Simulation summary

ωB97M-V//r2SCAN+rVV10 with a CCSD(T) cluster correction run on Si(111), with one H on each top Si atom, etch step (*Si)SiBr3 → *SiBr + SiBr2(g) (SiBr2 leaving), 1.15 nm² cell (remark: r2SCAN+rVV10 missed its lab check on desorption) finished: ΔE_rxn (to separated products) = 1.78 eV, reaction energy of the product desorption step = 0.32 eV
rev-vdW-DF2 run on loss of one Cl atom from adsorbed SiClF3 to the surface, forming SiF3* and Cl*, on Si-terminated WSi2(112) in the tetragonal phase (remark: not checked against measurements) finished: energy change of the surface reaction, each species adsorbed on its own = -1.28 eV
rev-vdW-DF2 run on Langmuir–Hinshelwood step MoCl5* + SiH3* → MoCl4* + SiH3Cl* on Mo(321) (remark: this method puts whole depositions too far uphill) finished: energy change of the surface reaction, each species adsorbed on its own = 0.66 eV
optB88-vdW//r2SCAN+rVV10 run on W(110) (clean surface), reaction EtI → C2H4* + I* + H* (in which further bonds part too; EtI = iodoethane), A = 1.13 nm² per cell (remark: not checked against measurements; other bonds change too) finished: reaction energy to the adsorbed products, relative to the separated reactants = -3.73 eV
RPBE//rev-vdW-DF2 run on surface reaction TiH(CH3)Cl2* → Ti(CH3)Cl2* + H* on the Al-terminated γ-TiAl(110) surface (remark: this method puts whole depositions too far uphill; may include the slab's own magnetism) finished: energy change of the surface reaction, each species adsorbed on its own = 0.00 eV
rev-vdW-DF2 run on NHNH* → NHN* + H* on Ru(10-15) (remark: not checked against measurements) finished: energy change of the surface reaction, each species adsorbed on its own = -0.47 eV
rev-vdW-DF2 run on Mo(OH)* ⟶ Mo* + OH* dissociation on the Si-terminated (110) facet of Mo3Si (remark: this method puts whole depositions too far uphill) finished: energy change of the surface reaction, each species adsorbed on its own = 0.55 eV
HSE06-D3(BJ)//r2SCAN+rVV10 run on non-crystalline Al2O3 with 7.2 surface OH groups per square nanometer, reaction O-[C4H12NSi]* + Hf(NMe2)4 → O-Hf(NMe2)3* + [C4H12NSi]NMe2 (Hf(NMe2)4 = tetrakis(dimethylamido)hafnium) at a full inhibitor layer of bis(dimethylamino)dimethylsilane (bound by SiMe2(NMe2)2 + H* → SiC4H12N* + C2H7N; 1.8 per nm²), less one molecule per cell,, A = 1.11 nm² per cell (remark: not checked against measurements; one patch of a glass that a learned potential made; the slab has a lower form) finished: reaction energy to the adsorbed products, relative to the separated reactants = -0.12 eV, E(separated products) − E(separated reactants) = -0.11 eV